DFT results

LiCsTeO$_3$ (#160) was studied in BEEF-vdW, where its E$_{form}$ equals -1.59 eV per atom.
Within r2SCAN+rVV10, AuAsTe (#198) is found to have a density ρ of 9.34 g/cm^3, an E$_{coh}$ of 3.10 eV per atom and a N(E$_F$) of 0.532 per eV per atom.
Within DFT (r2SCAN), Cd$_5$Rh$_2$ (#55) is found to have a transport spin polarisation P$_t$ (negative for minority spin) of 0.0 %, a smallest principal plasma frequency of 2.42 eV, a highest Drude plasma frequency along any direction of 5.53 eV, a ρ$_{0λ}$ of 19.4 10⁻¹⁶ Ω m², a resistivity–mean free path product along the most favorable axis of 11.1 10⁻¹⁶ Ω m² and a worst-axis ρλ product of 37.4 10⁻¹⁶ Ω m².
Na4BN2(N3) (P2/m) was studied in DFT (r2SCAN), where its high-frequency dielectric constant equals 2.88, its min. optical phonon freq. equals 107 1/cm, its highest Γ-point phonon frequency including LO–TO splitting equals 2194 1/cm and its polar coupling factor 1/ε(∞) − 1/ε(0) equals 0.207.
Within DFT (PBE), MoSi2-type CuZr$_2$ is found to have a density ρ of 6.99 g/cm^3, a ΔE vs. competing phases of -41 meV/atom, an E$_{coh}$ of 5.45 eV per atom and a N(E$_F$) of 0.57 per eV per atom.
cadmium zirconate (#62) was studied in r2SCAN+rVV10, where its volume equals 12.5 Å3/atom.
PtLuSi (#109) was studied in DFT (r2SCAN), where its E$_{form}$ equals -1.20 eV per atom.
ScMoC2 (R-3m) was studied in DFT (r2SCAN), where its magnetization M equals 0.00 μB per atom.